reaction Rh(Me-amd)(CO)2* → Rh(Me-amd)(CO)* + CO* on Rh(111) precovered with 11.4 Al per nm², 1.57 nm² cell, Me-amd: N,N'-dimethylacetamidinate by harmonic transition-state theory on r2SCAN+rVV10//rev-vdW-DF2 (remark: the same calculation in rev-vdW-DF2 missed its lab check on clean surfaces' barriers; the surface itself rearranges; the layer rearranges into a higher form than its reference, and a lower one may exist; an adsorbed state may be short-lived; it may split as it lands; the layer has a lower arrangement that the search missed; the barrier may be far too high, as the path may not begin at the reactant's lowest pose; the search may have missed a lower arrangement of the layer; only an estimate, as no saddle converged; the slab's lower magnetic state isn't used; may be too fast, as any rise to the separated fragments isn't counted) -> log10 of the forward rate constant in s⁻¹ (200 °C) 7.1, log10 of the forward rate constant in s⁻¹ (300 °C) 8.0, log10 of the forward rate constant in s⁻¹ (400 °C) 8.7
reaction Ru(dmbd)(CO)3* → Ru(dmbd)(CO)2* + CO* on Al-terminated RuAl(100) precovered with 4.3 C2H5 per nm², 1.61 nm² cell, dmbd: 2,3-dimethylbutadiene by harmonic transition-state theory on RPBE//rev-vdW-DF2 (remark: the saddle has no imaginary mode on a rigid slab; may be too fast, as any rise to the separated fragments isn't counted; the reactant is unbound in this method, so this means little) -> log10 of the forward rate constant in s⁻¹ (200 °C) -23.0, log10 of the forward rate constant in s⁻¹ (300 °C) -17.3, log10 of the forward rate constant in s⁻¹ (400 °C) -13.3
CH$_{2}$CHCH$_{2}$(ads) → CH$_{2}$CHCH(ads) + H(ads) on Al/Cu-terminated θ-CuAl$_{2}$(101) by harmonic transition-state theory on optB88-vdW//rev-vdW-DF2 (remark: the same calculation in rev-vdW-DF2 missed its lab check on barriers; the surface itself rearranges) -> log10 of the forward rate constant in s⁻¹ (200 °C) 0.7, log10 of the forward rate constant in s⁻¹ (300 °C) 2.8, log10 of the forward rate constant in s⁻¹ (400 °C) 4.3
the reaction cyclo[C(CH3)(O)CHCHCHCH]* → (MeCp)* + O* on Pt(111) by harmonic transition-state theory on RPBE//rev-vdW-DF2 -> log10 of the forward rate constant in s⁻¹ (200 °C) 1.4, log10 of the forward rate constant in s⁻¹ (300 °C) 3.5, log10 of the forward rate constant in s⁻¹ (400 °C) 5.0, log10 of the backward rate constant in s⁻¹ (300 °C, per site at unit coverages) 3.2
reaction OH* → H* + O* on Ru/Si-terminated CsCl-type RuSi(110) precovered with 13.4 O per nm², 0.97 nm² cell by harmonic transition-state theory on r2SCAN+rVV10//rev-vdW-DF2 (remark: the same calculation in rev-vdW-DF2 missed its lab check on clean surfaces' barriers; the surface itself rearranges; the layer rearranges into a lower form than its reference; the layer has a lower arrangement that the search missed; the barrier may be too high, as the path starts above the reactants' lowest state; counts from the reactant's rearranged layer; the top may be too high, as its layer is in a higher form than the reactant's; may include a further rebuilding of the surface) -> log10 of the forward rate constant in s⁻¹ (200 °C) -5.9, log10 of the forward rate constant in s⁻¹ (300 °C) -2.7, log10 of the forward rate constant in s⁻¹ (400 °C) -0.4
dissociation of adsorbed SiH$_{4}$ into adsorbed SiH$_{3}$ and adsorbed H on the Si-terminated (111) surface of CoSi$_{2}$ precovered with 3.4 ethylcyclopentadienyl (EtCp) per nm², 1.49 nm² cell by harmonic transition-state theory on r2SCAN+rVV10//rev-vdW-DF2 (remark: the same calculation in rev-vdW-DF2 missed its lab check on clean surfaces' barriers; the layer has a lower arrangement that the search missed; the barrier may be too high, as the path starts above the reactants' lowest state; DFT didn't follow the whole path) -> log10 of the forward rate constant in s⁻¹ (200 °C) 0.8, log10 of the forward rate constant in s⁻¹ (300 °C) 2.5, log10 of the forward rate constant in s⁻¹ (400 °C) 3.7, log10 of the reaction probability per collision from the gas (300 °C, if the layer doesn't block it) -9.6
Mo(NH$_{3}$)I$_{2}$* → Mo(NH$_{2}$)I$_{2}$* + H* on the Mo/N-terminated β-Mo$_{2}$N(001) surface by harmonic transition-state theory on r2SCAN+rVV10//rev-vdW-DF2 (remark: the same calculation in rev-vdW-DF2 missed its lab check on barriers; the barrier may be too low, as DFT didn't follow the whole path) -> log10 of the forward rate constant in s⁻¹ (200 °C) 2.8, log10 of the forward rate constant in s⁻¹ (300 °C) 4.5, log10 of the forward rate constant in s⁻¹ (400 °C) 5.8
Al(C$_{2}$H$_{5}$)F(ads) → AlF(ads) + C$_{2}$H$_{5}$(ads) on Al-terminated ZrAl3-type ZrAl$_{3}$(110) by harmonic transition-state theory on r2SCAN+rVV10//rev-vdW-DF2 (remark: the same calculation in rev-vdW-DF2 missed its lab check on barriers) -> log10 of the forward rate constant in s⁻¹ (200 °C) 7.7, log10 of the forward rate constant in s⁻¹ (300 °C) 8.6, log10 of the forward rate constant in s⁻¹ (400 °C) 9.2, log10 of the backward rate constant in s⁻¹ (300 °C, per site at unit coverages) 12.5
MoF$_{5}$* dissociation to MoF$_{4}$* + F* on F/Mo(110) with an initial coverage of 10.7 F atoms/nm², 1.12 nm² cell by harmonic transition-state theory on rev-vdW-DF2 (remark: this method missed its lab check on clean surfaces' barriers; the layer rearranges into a higher form than its reference, and a lower one may exist; an adsorbed state may be short-lived; it may split as it lands; the layer has a lower arrangement that the search missed; may be too fast, as any rise to the separated fragments isn't counted) -> log10 of the forward rate constant in s⁻¹ (200 °C) 10.0, log10 of the forward rate constant in s⁻¹ (300 °C) 10.4, log10 of the forward rate constant in s⁻¹ (400 °C) 10.7
the reaction dmap* + CH3CH2OH* → Hdmap* + CH3CH2O* on Ni(111), Hdmap: 1-dimethylamino-2-propanol, dmap: 1-dimethylamino-2-propoxide by harmonic transition-state theory on RPBE//rev-vdW-DF2 (remark: the saddle has no imaginary mode on a rigid slab) -> log10 of the forward rate constant in s⁻¹ (200 °C, per site at unit coverages) 6.8, log10 of the forward rate constant in s⁻¹ (300 °C, per site at unit coverages) 7.6, log10 of the forward rate constant in s⁻¹ (400 °C, per site at unit coverages) 8.2, log10 of the backward rate constant in s⁻¹ (300 °C, per site at unit coverages) 7.9
the reaction Ir(hfac)(CO)2* → Ir(CF3C(O)CC(CF3)O)(CO)2* + H* on Ir(111) precovered with 5.6 NH per nm², 1.61 nm² cell, hfac: hexafluoroacetylacetonate by harmonic transition-state theory on rev-vdW-DF2 (remark: this method missed its lab check on clean surfaces' barriers; the layer rearranges into a lower form than its reference; the layer has a lower arrangement that the search missed; the barrier may be too high, as the path starts above the reactants' lowest state; counts from the reactant's rearranged layer; the top may be too high, as its layer is in a higher form than the reactant's; the search may have missed a lower arrangement of the layer; may be too fast, as any rise to the separated fragments isn't counted) -> log10 of the forward rate constant in s⁻¹ (200 °C) -6.4, log10 of the forward rate constant in s⁻¹ (300 °C) -3.0, log10 of the forward rate constant in s⁻¹ (400 °C) -0.7
the reaction Pt(CH2CHCH2)2* → Pt(CH2CHCH2)(CH2CHCH)* + H* on Si-terminated PtSi(011) (axes b < a < c) precovered with 17.7 Pt per nm², 1.58 nm² cell by harmonic transition-state theory on rev-vdW-DF2 (remark: this method missed its lab check on clean surfaces' barriers; the surface itself rearranges; DFT didn't follow the whole path; may be too fast, as any rise to the separated fragments isn't counted) -> log10 of the forward rate constant in s⁻¹ (200 °C) 0.2, log10 of the forward rate constant in s⁻¹ (300 °C) 2.4, log10 of the forward rate constant in s⁻¹ (400 °C) 3.9
AlCl3* dissociation to AlCl2* and Cl* on the Al/Ir-terminated IrAl(110) surface with 15.6 preadsorbed Ir atoms per nm², slab cell with a surface area of 1.02 nm² by harmonic transition-state theory on RPBE//rev-vdW-DF2 (remark: an adsorbed state may be short-lived; may be too fast, as any rise to the separated fragments isn't counted) -> log10 of the forward rate constant in s⁻¹ (200 °C) 10.0, log10 of the forward rate constant in s⁻¹ (300 °C) 10.5, log10 of the forward rate constant in s⁻¹ (400 °C) 10.8
reaction NiCp(NO)* → Ni(Cp)* + NO* on Ni-terminated δ-Ni2Si(100) (axes b < a < c) by harmonic transition-state theory on r2SCAN+rVV10//rev-vdW-DF2 (remark: the same calculation in rev-vdW-DF2 missed its lab check on barriers; an adsorbate's ring lies on the surface, and has nearly left its metal) -> log10 of the forward rate constant in s⁻¹ (200 °C) 7.0, log10 of the forward rate constant in s⁻¹ (300 °C) 8.2, log10 of the forward rate constant in s⁻¹ (400 °C) 9.1
reaction Al(CH3CH(CH2)CH3)3* → Al(CH3CH(CH2)CH3)2* + CH3CH(CH2)CH3* on Al/Ni-terminated NiAl(110) precovered with 1.8 CH3CH(CH2)CH3 per nm², 1.64 nm² cell by harmonic transition-state theory on rev-vdW-DF2 (remark: this method missed its lab check on clean surfaces' barriers; an adsorbed state may be short-lived; may be too fast, as any rise to the separated fragments isn't counted) -> log10 of the forward rate constant in s⁻¹ (200 °C) 10.9, log10 of the forward rate constant in s⁻¹ (300 °C) 11.2, log10 of the forward rate constant in s⁻¹ (400 °C) 11.4
reaction TiCl4* + H* → TiCl3* + HCl* on Al-terminated γ-TiAl(110) precovered with 8.8 H per nm², 1.37 nm² cell by harmonic transition-state theory on r2SCAN+rVV10//rev-vdW-DF2 (remark: the same calculation in rev-vdW-DF2 missed its lab check on clean surfaces' barriers; the energy of spin polarization is rev-vdW-DF2's; the barrier may be too high, as the path starts above the reactants' lowest state; the layer rearranges into a higher form than its reference, and a lower one may exist; only an estimate, as no saddle converged; the slab's lower magnetic state isn't used; may be too fast, as any rise to the separated fragments isn't counted) -> log10 of the forward rate constant in s⁻¹ (200 °C, per site at unit coverages) -15.1, log10 of the forward rate constant in s⁻¹ (300 °C, per site at unit coverages) -10.0, log10 of the forward rate constant in s⁻¹ (400 °C, per site at unit coverages) -6.4
the reaction SiBr3Cl* → SiBr2Cl* + Br* on Si-terminated HfSi(210) (axes b < c < a) by harmonic transition-state theory on r2SCAN+rVV10//rev-vdW-DF2 (remark: the same calculation in rev-vdW-DF2 missed its lab check on barriers) -> log10 of the forward rate constant in s⁻¹ (200 °C) 10.7, log10 of the forward rate constant in s⁻¹ (300 °C) 11.0, log10 of the forward rate constant in s⁻¹ (400 °C) 11.3, log10 of the backward rate constant in s⁻¹ (300 °C, per site at unit coverages) -10.3, log10 of the reaction probability per collision from the gas (300 °C) 0.0
reaction Al(Me-amd)(C2H5)* → Al(Me-amd)* + C2H5* on Al/Cu-terminated η2-CuAl(001) (axes b < c < a), Me-amd: N,N'-dimethylacetamidinate by harmonic transition-state theory on r2SCAN+rVV10//rev-vdW-DF2 (remark: the same calculation in rev-vdW-DF2 missed its lab check on barriers; a much lower path may exist) -> log10 of the forward rate constant in s⁻¹ (200 °C) -2.2, log10 of the forward rate constant in s⁻¹ (300 °C) 1.0, log10 of the forward rate constant in s⁻¹ (400 °C) 3.3, log10 of the backward rate constant in s⁻¹ (300 °C, per site at unit coverages) 8.1
the reaction ScCp3* → Sc(cyclo[CCHCHCHCH])Cp2* + H* on Al/Sc-terminated Al3Sc(111) precovered with 15.3 Al per nm², 2.03 nm² cell by harmonic transition-state theory on optB88-vdW//rev-vdW-DF2 (remark: the same calculation in rev-vdW-DF2 missed its lab check on clean surfaces' barriers; the surface itself rearranges; the barrier may be too high, as the path starts above the reactants' lowest state; a lower path, on which other bonds change too, may exist; the barrier may be too low, as DFT didn't follow the whole path; may be too fast, as any rise to the separated fragments isn't counted) -> log10 of the forward rate constant in s⁻¹ (200 °C) 3.2, log10 of the forward rate constant in s⁻¹ (300 °C) 4.8, log10 of the forward rate constant in s⁻¹ (400 °C) 6.0
Si$_{2}$H$_{6}$(a) → SiH$_{3}$SiH$_{2}$(a) + H(a) on Si-terminated Mo$_{3}$Si(110) predosed to a coverage of 7.4 Br atoms/nm², 1.35 nm² cell by harmonic transition-state theory on RPBE//rev-vdW-DF2 (remark: the layer rearranges into a higher form than its reference, and a lower one may exist; the reactant is unbound in this method, so this means little) -> log10 of the forward rate constant in s⁻¹ (200 °C) -7.0, log10 of the forward rate constant in s⁻¹ (300 °C) -3.9, log10 of the forward rate constant in s⁻¹ (400 °C) -1.7
reaction Ni(Me-amd)* + H* → Ni* + HMe-amd* on Al-terminated Ni2Al3(10-11), HMe-amd: N,N'-dimethylacetamidine, Me-amd: N,N'-dimethylacetamidinate by harmonic transition-state theory on RPBE//rev-vdW-DF2 -> log10 of the forward rate constant in s⁻¹ (200 °C, per site at unit coverages) -8.8, log10 of the forward rate constant in s⁻¹ (300 °C, per site at unit coverages) -5.3, log10 of the forward rate constant in s⁻¹ (400 °C, per site at unit coverages) -2.7, log10 of the backward rate constant in s⁻¹ (300 °C, per site at unit coverages) 1.1
elementary step C$_{2}$H$_{2}$* → CHC* + H* over Al/Rh-terminated RhAl(110) with 15.8 Al adatoms per nm², 1.01 nm² cell by harmonic transition-state theory on RPBE//rev-vdW-DF2 (remark: the surface itself rearranges) -> log10 of the forward rate constant in s⁻¹ (200 °C) -2.5, log10 of the forward rate constant in s⁻¹ (300 °C) 0.2, log10 of the forward rate constant in s⁻¹ (400 °C) 2.2, log10 of the reaction probability per collision from the gas (300 °C) -7.4
reaction Hf(N(CH3)2)3(Cp)* → Hf(cyclo[CCHCHCHCH])(N(CH3)2)3* + H* on Hf/N-terminated HfN(100) by harmonic transition-state theory on RPBE//rev-vdW-DF2 (remark: the reactant is unbound in this method, so this means little) -> log10 of the forward rate constant in s⁻¹ (200 °C) 8.7, log10 of the forward rate constant in s⁻¹ (300 °C) 9.5, log10 of the forward rate constant in s⁻¹ (400 °C) 10.1
CHC* → C2* + H* on Ru(10$\bar{1}$5) precovered with 8.9 O/nm², 1.35 nm² cell by harmonic transition-state theory on RPBE//rev-vdW-DF2 (remark: the layer rearranges into a higher form than its reference, and a lower one may exist; the search may have missed a lower arrangement of the layer) -> log10 of the forward rate constant in s⁻¹ (200 °C) 4.4, log10 of the forward rate constant in s⁻¹ (300 °C) 6.0, log10 of the forward rate constant in s⁻¹ (400 °C) 7.1, log10 of the backward rate constant in s⁻¹ (300 °C, per site at unit coverages) 11.2
loss of one H atom from adsorbed CHCHCHCHCCH to the Cu(111) surface, leaving CHCCHCHCHC* and H* by harmonic transition-state theory on RPBE//rev-vdW-DF2 -> log10 of the forward rate constant in s⁻¹ (200 °C) 10.4, log10 of the forward rate constant in s⁻¹ (300 °C) 10.9, log10 of the forward rate constant in s⁻¹ (400 °C) 11.2, log10 of the backward rate constant in s⁻¹ (300 °C, per site at unit coverages) 7.9
WF$_{6}$* → WF$_{5}$* + F* on Si-terminated tetragonal WSi$_{2}$(112) with 14.5 F/nm² preadsorbed, 1.24 nm² cell by harmonic transition-state theory on optB88-vdW//rev-vdW-DF2 (remark: the same calculation in rev-vdW-DF2 missed its lab check on clean surfaces' barriers; the surface itself rearranges; the layer rearranges into a lower form than its reference; the barrier may be too high, as the path starts above the reactants' lowest state; counts from the reactant's rearranged layer; the top may be too high, as its layer is in a higher form than the reactant's; may include a further rebuilding of the surface; no saddle, and the path may rise further; may be too fast, as any rise to the separated fragments isn't counted) -> log10 of the forward rate constant in s⁻¹ (200 °C) -0.4, log10 of the forward rate constant in s⁻¹ (300 °C) 2.0, log10 of the forward rate constant in s⁻¹ (400 °C) 3.7
reaction cyclo[CH(SiH$_{3}$)CHCHCHCH]* → cyclo[CH(SiH$_{2}$)CHCHCHCH]* + H* on Mo/Si-terminated tetragonal MoSi$_{2}$(110) by harmonic transition-state theory on RPBE//rev-vdW-DF2 (remark: an earlier saddle may be higher) -> log10 of the forward rate constant in s⁻¹ (200 °C) 13.0, log10 of the forward rate constant in s⁻¹ (300 °C) 13.1, log10 of the forward rate constant in s⁻¹ (400 °C) 13.1, log10 of the backward rate constant in s⁻¹ (300 °C, per site at unit coverages) 12.1, log10 of the reaction probability per collision from the gas (300 °C) -0.4
the reaction SiH3Cl* → SiH2Cl* + H* on Si-terminated IrSi(011) (axes b < a < c) precovered with 4.4 PF3 per nm², 1.57 nm² cell by harmonic transition-state theory on optB88-vdW//rev-vdW-DF2 (remark: the same calculation in rev-vdW-DF2 missed its lab check on clean surfaces' barriers) -> log10 of the forward rate constant in s⁻¹ (200 °C) 7.9, log10 of the forward rate constant in s⁻¹ (300 °C) 8.4, log10 of the forward rate constant in s⁻¹ (400 °C) 8.7, log10 of the backward rate constant in s⁻¹ (300 °C, per site at unit coverages) 6.4
SiH$_{3}$N(CH$_{3}$)$_{2}$(a) → SiH$_{2}$N(CH$_{3}$)$_{2}$(a) + H(a) on Si-terminated NbSi$_{2}$(10$\bar{1}$2) predosed to a coverage of 6.5 Br atoms/nm², 1.53 nm² cell by harmonic transition-state theory on r2SCAN+rVV10//rev-vdW-DF2 (remark: the same calculation in rev-vdW-DF2 missed its lab check on clean surfaces' barriers; the surface itself rearranges; the layer rearranges into a higher form than its reference, and a lower one may exist; getting through the layer probably has a higher barrier; may be too fast, as any rise to the separated fragments isn't counted) -> log10 of the forward rate constant in s⁻¹ (200 °C) 3.9, log10 of the forward rate constant in s⁻¹ (300 °C) 4.8, log10 of the forward rate constant in s⁻¹ (400 °C) 5.4, log10 of the reaction probability per collision from the gas (300 °C, if the layer doesn't block it) -7.9
the reaction Co(CH2CHCH2)(CO)3* → Co(CO)3* + CH2CHCH2* on Co/Si-terminated CoSi(100) precovered with 5.1 I per nm², 1.56 nm² cell by harmonic transition-state theory on RPBE//rev-vdW-DF2 (remark: may be too fast, as any rise to the separated fragments isn't counted; the reactant is unbound in this method, so this means little) -> log10 of the forward rate constant in s⁻¹ (200 °C) -18.8, log10 of the forward rate constant in s⁻¹ (300 °C) -13.7, log10 of the forward rate constant in s⁻¹ (400 °C) -10.1